First-principles data

crystal & symmetry & case & theory & remark & result \\
\hline
HfNbN$_2$ & P$\bar{6}$m2, no. 187 & Bi$_\text{Nb}$ (site 1 of 2), 1 in every 12 substituted & r2SCAN+SOC & doubtful: it includes the strain energy of another functional's geometry & substitutional energy 7.02 eV \\
ScPd$_9$Ag$_2$ & P4/mmm, no. 123 & Ag$_\text{Pd}^{0}$ (site 1 of 4), 24 atoms per supercell & r2SCAN+SOC & - & mean density of states in a window of roughly ±0.4 eV centred on E$_F$ 0.726 states/eV per atom \\
MgTaRh$_2$ & P4/mmm, no. 123 & (110) face, 8.6 Å thin film & HSE06 & - & electron work function 4.52 eV \\
Na$_2$HgSnSe$_4$ & I$\bar{4}$, no. 82 & (100) face, 6.7 Å thin film & AM05 & doubtful: it includes the strain energy of another functional's geometry & E$_{surf}$ 0.25 J/m² \\
Ca6SeTe5 & C2/m & - & HISS & - & calculated smallest direct gap 3.368 eV \\
Al4AsSb3 & P3m1 & (11-20) surface, 4.3 Å film & PBEsol & - & E$_{surf}$ 0.52 J/m² \\
Al$_7$As$_6$Sb & R3m, no. 160 & As$_\text{i}^{0}$, 42 atoms per supercell & MS1 & - & net spin magnetisation per cell 0.997 Bohr magnetons; maximum local spin moment 0.283 Bohr magnetons \\
PtAu$_3$ & Pmmm, no. 47 & (110) face, 4.6 Å thin film & r²SCAN & - & electron work function 5.59 eV \\
Zr$_5$Pb$_3$P & P6$_3$/mcm, no. 193 & Vac$_\text{Zr}^{0}$ (8-fold site), 36 atoms per supercell & HSE06 & - & mean density of states in a window of roughly ±0.4 eV centred on E$_F$ 0.466 states/eV per atom \\
Sr$_2$Fe$_2$OSe$_2$F$_2$ & I4/mmm, no. 139 & - & PBEsol+DMFT & - & largest lasting magnetic moment of any d shell in the paramagnetic regime 3.808 Bohr magnetons; max. instantaneous d moment 3.836 Bohr magnetons \\
RuNiGeSi & P2$_1$, no. 4 & - & PBEsol & - & ΔH$_f$ -0.49 eV per atom \\
PdSn$_4$ & C2/m, no. 12 & Au$_\text{Pd}$, 1 in every 6 substituted & PBEsol & - & lattice parameter along the a axis 9.191 Å; b 9.153 Å; lattice parameter c 5.642 Å; mean distance between the dopant and its 8 nearest neighbours 2.873 Å; change in average atomic volume 0.962 % \\
UCdO$_4$ & Cmmm, no. 65 & (010) face, 10.6 Å thin film & SOGGA & - & IP 6.59 eV \\
Ca$_2$LuSbO$_6$ & R$\bar{3}$, no. 148 & Vac$_\text{Ca}^{0}$, 40 atoms per supercell & r2SCAN+D3(BJ)-ATM & - & net spin magnetisation per cell 2 Bohr magnetons; maximum local spin moment 0.270 Bohr magnetons \\
PdCuAl$_2$ & Fm$\bar{3}$m, no. 225 & Co$_\text{Pd}$, 1 in every 8 substituted & r2SCAN+rVV10 & - & substitutional energy 0.89 eV \\
LaGa$_3$Al & I4mm, no. 107 & (100) face, 4.5 Å thin film & r2SCAN+SOC & - & electron work function 4.35 eV \\